Computed values

[r2SCAN+rVV10] F6PbSi (#166): energy of formation = -3.2 eV/atom
[r2SCAN+rVV10] BaO2(3 0 2) slab (#205) (remark: perhaps lowered by a distortion): surface energy = 0.4 J/m2
[r²SCAN] MoO6W (#14): shear modulus = 47 GPa, Young's modulus = 99 GPa
[r²SCAN] As4Be8CdCsNi12 (#47): shear modulus = 45 GPa, Young's modulus = 114 GPa
[r²SCAN] In3AlO6 (Ia-3), (111) surface: surface energy = 1.0 J/m2
[PBEsol] HfMo7N12 (#8): net moment = 0.0 μB/atom
[r²SCAN] Cu2Se4SiZn (#113): net moment = 0.0 μB/atom
[r2SCAN+rVV10] AuF9Sn (#147): net moment = 0.0 μB/atom